A surface O atom (bonded to Ga and In, and to In of the adsorbate; 0.2 Å below the adsorbate-free surface's top heavy atom) beside intact adsorbed InCl3 on pristine surface of amorphous InGaZnO4 (adsorbed at an areal density of 0.86/nm²) was studied in r²SCAN+rVV10 (remark: one small patch, and a learned potential made the glass), where its bond length O-Ga equals 1.81 Å, its bond length O-In equals 2.08 Å and its bond length O-In (to the adsorbate) equals 2.11 Å.